Computed values

At the rev-vdW-DF2 level, W<sub>4</sub>S<sub>3</sub>Se<sub>2</sub>Te<sub>3</sub> in No. 6 ((001)-plane biaxial strain: -1.5%) shows an energy relative to the unstrained cell of 6.905 meV/atom and a mean in-plane stress, positive in tension of -3.218 GPa.
According to rev-vdW-DF2, TiWO<sub>4</sub> in No. 119 (using the NbWO<sub>4</sub> cell parameters) has a density of states within about 0.2 eV of the Fermi level of 0.376 states/eV per atom.
At the PBE level, BSbGaAl2As5 in R3m (remark: doubtful: it includes the strain energy of another functional's geometry) shows an energy of formation of -0.01 eV per atom.
At the PBEsol level, MnFeCoSn in F-43m (-0.75% uniaxial strain along [110]) shows a density of 9.444 g/cm³, a mean distance to the nearest neighbour of 2.537 Å, a shortest distance from Mn to its first shell of neighbours of 2.536 Å, a longest distance from Mn to its first shell of neighbours of 2.553 Å and a mean transverse strain of 0.243 %.
According to LAK, Mo2Si5C7 in R3m (+3% biaxial strain in the (0001) plane, other dimensions held) has a density of states within about 0.4 eV of the Fermi level of 0.252 states/eV per atom.
According to HSE06@PBE, Mg<sub>2</sub>ZnO<sub>3</sub> in No. 164 (+1.6% uniaxial deformation along [1-100], cell otherwise fixed) has a calculated smallest direct gap of 4.976 eV.
According to PET-OMat-S (machine-learned potential), ScSbO<sub>4</sub> in No. 65 (shear strain of +5.4% between the [001] and [010] directions) has an energy relative to the unstrained cell of 8.102 meV/atom and a shear stress of 3.866 GPa.
At the PBEsol level, ScAlN<sub>2</sub> in No. 166 (remark: without LO-TO splitting) shows a top optical phonon of 680 cm⁻¹.